DFT results

Calculations on Ca(O2)2 (P2/m) with r2SCAN+rVV10 shifted to the HSE06 gap yield a long-wavelength limit of the optical refractive index n<sub>∞</sub> of 1.75, a high-frequency dielectric constant ε<sub>∞</sub> of 3.05, a refractive index at 589 nm of 1.91, a Δn (long-wavelength limit) of 0.263, a Δn at 589 nm of 0.296 and an optical absorption edge at 1 μm⁻¹ (direct transitions only) of 2.36 eV.
Calculations on SnMg<sub>2</sub>SiAs<sub>4</sub> (No. 82) with r2SCAN+rVV10 yield a hole effective mass m<sub>h</sub>* in the (001) plane of 0.66 m0 and a m<sub>h</sub>* (∥ c) of 0.53 m0.
With DFT (r2SCAN), we obtain for GaPt<sub>6</sub>Y<sub>2</sub> (No. 12) a C<sub>46</sub> of -0.3 GPa.
With hybrid DFT (HSE06), we obtain for ZrMnBa<sub>2</sub>Se<sub>5</sub> (No. 36) a calculated smallest valence-to-conduction band separation at the same k-point of 1.39 eV.